{"formula": "KTlS3", "sg": "Cmc2_1, No. 36", "xc": "LDA", "remark": "doubtful", "mean high-frequency relative permittivity": 7.224, "mean long-wavelength refractive index": 2.688}
{"formula": "MgCdHgZnSe4", "sg": "Pm", "xc": "HLE16", "mean high-frequency relative permittivity": 5.346, "mean long-wavelength refractive index": 2.312}
{"formula": "Mg2LaNbO6", "sg": "R3, No. 146", "xc": "r2SCAN+D3(BJ)", "mean high-frequency relative permittivity": 4.189, "mean long-wavelength refractive index": 2.047, "birefringence Δn (ne − no)": -0.094}
{"formula": "Cs2Rb2I3Br", "sg": "Cm, No. 8", "xc": "r2SCAN", "mean high-frequency relative permittivity": 2.604, "mean long-wavelength refractive index": 1.614}